Computed values

formula & symmetry & case & functional & result \\
\hline
tetragonal SrMoS$_4$ & I4$_1$/amd, no. 141 & - & r²SCAN & effective mass of electrons 0.59 m₀ \\
tetragonal TaPd & P4/nmm, no. 129 & -2% uniaxial strain along [100] & PBEsol & density of electronic states g(E) within roughly 0.2 eV on either side of the Fermi level 0.568 states/eV per atom; mean Fermi speed 4.367 10⁵ m/s; E$_{strain}$ 2.440 meV per atom; uniaxial stress (tension positive) -2.175 GPa \\